Calculated properties

| Formula | System | Functional | Lattice parameter a [Å] | Mean dopant–neighbour distance over the 8 closest atoms [Å] | Change in average atomic volume [%] |
|---|---|---|---|---|---|
| CsCl-type MnNi | substitutional Pt on the Ni site (Pt(Ni)), 1 in 16 | PBEsol | 2.884 | 2.562 | 1.535 |